Calculated properties

We ran HSE06 hybrid DFT on Be on Si's site next to N on C's site in 4H-SiC (P63mc) (4H polytype, charge 0, spin 1/2, on the hexagonal site of C and the hexagonal site of Si, about Cs symmetry, nucleus: C with 1 Be at 1.81 Å and 3 Si at 1.85 to 1.87 Å, 3.17 Å from the atom with the most spin, mean of 2 alike) and found that its isotropic ¹³C hyperfine coupling constant is 13.7 MHz, its ¹³C anisotropic hyperfine parameter b (A∥ = a + 2b) is 6.69 MHz, its local spin population from Voronoi analysis is 0.061 electrons, its s-orbital spin population in the atom's PAW sphere is 0.003 electrons and its p contribution to the site's PAW-sphere spin magnetisation is 0.036 electrons.
When a Si–C defect pair (SiHf–CO) in hafnium oxide (HfO2) (#29) (charge +1, spin 1/2, on the O site with 4 Hf at a mean 2.18 Å, about C1 symmetry, nucleus: C with 1 O at 1.43 Å, 1 Si at 1.85 Å and 2 Hf at 2.35 to 2.82 Å, part of the defect and with the most spin) is calculated with DD-PBE0 on HSE06 geometries (remark: the electron may be partly the host's own), the isotropic ¹³C hyperfine coupling constant is 88.1 MHz, the ¹³C anisotropic hyperfine parameter b (A∥ = a + 2b) is 68.6 MHz and the local spin population from Voronoi analysis is 0.719 electrons.
We ran HSE06 hybrid DFT on a Co substitutional (CoC) in cubic diamond (C) (charge -2, spin 3/2, about Td symmetry, nucleus: C with 4 C at 1.52 to 1.55 Å, 3.92 Å from the atom with the most spin, mean of 12 alike) and found that its isotropic ¹³C hyperfine coupling constant is 7.55 MHz, its ¹³C anisotropic hyperfine parameter b (A∥ = a + 2b) is 0.74 MHz, its local spin population from Voronoi analysis is 0.015 electrons, its s-orbital spin population in the atom's PAW sphere is 0.003 electrons and its p contribution to the site's PAW-sphere spin magnetisation is 0.009 electrons.
When a C–C defect pair (CAl–CAl) in α-Al2O3 (charge +3, spin 1/2, about C1 symmetry, nucleus: C with 3 O at 1.27 to 1.31 Å, part of the defect, 4.17 Å from the atom with the most spin) is calculated with r2SCAN on HSE06 geometries (remark: in a test radical the isotropic part was over 25% off the all-electron value), the isotropic ¹³C hyperfine coupling constant is -0.08 MHz and the ¹³C anisotropic hyperfine parameter b (A∥ = a + 2b) is 0.21 MHz.
We ran HSE06 hybrid DFT on a Sr–C defect pair (SrZr–CO) in m-ZrO2 (charge -1, spin 1/2, on the O site with 3 Zr at a mean 2.09 Å, about C1 symmetry, nucleus: C with 1 O at 1.44 Å and 2 Zr at 2.16 to 2.27 Å, part of the defect and with the most spin) and found that its isotropic ¹³C hyperfine coupling constant is 71.9 MHz, its ¹³C anisotropic hyperfine parameter b (A∥ = a + 2b) is 61.6 MHz, its local spin population from Voronoi analysis is 0.701 electrons, its s-orbital spin population in the atom's PAW sphere is 0.022 electrons and its p contribution to the site's PAW-sphere spin magnetisation is 0.334 electrons.
When a Ca–C defect pair (CaAl–CN) in aluminum nitride (AlN) (charge +1, spin 1/2, about Cs symmetry, nucleus: C with 3 Al at 1.97 to 1.98 Å and 1 Ca at 2.31 Å, part of the defect, 3.75 Å from the atom with the most spin) is calculated with HSE06 hybrid DFT (remark: this charge is never the stable one), the isotropic ¹³C hyperfine coupling constant is -1.42 MHz, the ¹³C anisotropic hyperfine parameter b (A∥ = a + 2b) is -31.6 MHz, the local spin population from Voronoi analysis is -0.006 electrons and the p contribution to the site's PAW-sphere spin magnetisation is -0.002 electrons.
When a Cu–C defect pair (Cu_i–C_O) in α-quartz SiO2 (charge +2, spin 1/2, about C1 symmetry, nucleus: C with 2 Si at 1.84 to 1.85 Å and 1 Cu at 2.11 Å, part of the defect and with the most spin) is calculated with PBEsol on HSE06 geometries (remark: may be spin-contaminated), the isotropic ¹³C hyperfine coupling constant is 100 MHz, the ¹³C anisotropic hyperfine parameter b (A∥ = a + 2b) is -39.3 MHz and the local spin population from Voronoi analysis is 0.858 electrons.
When a S–C defect pair (SGe–CGe) in Ge (at the measured lattice, charge +1, spin 1/2, about C3v symmetry, nucleus: C with 3 Ge at 1.99 to 2.00 Å, part of the defect and with the most spin) is calculated with PBEsol on HSE06 geometries, the isotropic ¹³C hyperfine coupling constant is 45.5 MHz, the ¹³C anisotropic hyperfine parameter b (A∥ = a + 2b) is 30.8 MHz and the local spin population from Voronoi analysis is 0.359 electrons.
When a H–C defect pair (H_i–C_B) in h-BN (at the measured lattice, charge +1, spin 1/2, about C3v symmetry, nucleus: C with 1 H at 1.20 Å and 3 N at 1.43 Å, part of the defect, 1.2 Å from the atom with the most spin) is calculated with DD-PBE0 on HSE06 geometries (remark: this charge is never the stable one), the isotropic ¹³C hyperfine coupling constant is -5.21 MHz, the ¹³C anisotropic hyperfine parameter b (A∥ = a + 2b) is 15.3 MHz and the local spin population from Voronoi analysis is 0.047 electrons.